Simulation summary

PtAuAg2 [C2/m] by EAM (force field) => atomic volume 16.0 Å³/atom
InGaNAs [R3m], (11-20) surface plane, 7.4 Å thin film by HSE06 => ionization potential (IP) 5.20 eV
titanium dibromide (TiBr2) [C2/m], neutral interstitial Ti, 36-atom host supercell, Ti-rich regime by rVV10 (remark: doubtful) => energy of formation 2.27 eV
BaZrAs2O8 [C2/m], substitutional Y impurity at the Ba site, substitution level 1/4 by N12 (remark: doubtful) => total spin moment per cell 0.233 μ_B, max. atomic spin moment ms 0.029 μ_B
Ba3VO5 [I4/mcm] by r²SCAN+D3(BJ)-ATM => calculated E_gap (HOMO-LUMO) 0.371 eV
Hf5TiC2N4 [P-3m1], neutral missing Hf atom (site 1 of 3), 36 atoms per supercell by HISS => DOS near EF (about ±0.4 eV) 0.166 states/eV per atom
Nb5Mn [P4/mmm], (101) surface, 9.1 Å film by PBEsol => electron work function 3.67 eV
MnSn4Te5 [I4], (110) surface, 6.9 Å film by PBEsol+SOC (remark: not the ground state) => magnetic moment 0.50 μB/atom
AgCrTiS4 [P2/m], substitutional Mg impurity at the Ag site (site 1 of 2), substitution level 1/4 by MACE-MPA-0 (machine-learned potential) => energy of substitution -2.37 eV
Sc6Ag5Sn [Immm], (001) surface plane, 7.2 Å thin film by MACE-MPA-0 (machine-learned potential) => surface energy per unit area 1.11 J/m2
Zr7TiN8 [P4/mmm], neutral H interstitial, 32-atom cell by HSE06 => DOS near EF (about ±0.4 eV) 0.278 states/eV per atom
V6IrAu [Pm-3] by r²SCAN+SOC => heat of formation -0.34 eV/atom
PbMnBr4 [P2/m] by r²SCAN+D3(BJ) (remark: doubtful) => CBM effective mass 1.88 mₑ
Zn3S2Te [Imm2], neutral Zn vacancy (next to 3 S and 1 Te), 30-atom cell by DD-r²SCANH (remark: doubtful) => total spin moment per cell 0.000 μ_B
PtIn5 [I4/mcm] by PBEsol => heat of formation -0.21 eV/atom
Ti2MoAu [Fm-3m], (110) surface plane, 6.7 Å thin film by EAM (force field) => surface energy per unit area 1.33 J/m2
Sr2Cu2ZnO2S2 [I4/mmm], (100) surface plane, 7.9 Å thin film by HSE06 => CBM depth below vacuum 2.85 eV
Mn3Rh2Pt [P-3m1] by r2SCAN => min. optical phonon freq. at Γ (imag. as negative) 74.42 cm⁻¹
uranium oxysulfide (UOS) [P4/nmm], (100) surface plane, 3.7 Å thin film by r²SCAN+SOC (remark: doubtful) => electron work function 4.45 eV
PdNi3 [C2/m], (010) surface plane, 7.7 Å thin film by PBEsol => mean nearest-neighbour distance 2.410 Å, distance between the top and bottom atomic planes of the slab 6.563 Å, shortest interatomic distance 2.361 Å
Zr2ZnAl, (010) film, about 8 Å thick (on the ordered crystal's own axes) by HSE06 => DOS near EF (about ±0.2 eV) 0.804 states/eV per atom
Pt3Pd [P6_3/mmc] by MACE-MPA-0 (machine-learned potential) => heat of formation 0.03 eV/atom
TiSiC2 [P-4m2], (100) surface plane, 7.9 Å thin film by HSE06 => CBM depth below vacuum 3.56 eV
Hf2TiMoSi2 [P21/m] by HSE12s => DOS near EF (about ±0.4 eV) 0.508 states/eV per atom